DFT results

At the PBE+D3(BJ) level, Zn on the Sb site (next to 3 Se and 3 Te) in Sb$_4$SeTe$_5$ [C2/m, No. 12] (sublattice concentration 1/12) shows an energy of substitution of 0.2 eV.
According to PET-OMat-S (machine-learned potential), Mo substituting for W in hP12-WB2 [P63/mmc] (1 in 16) has an energy of substitution of -0.4 eV.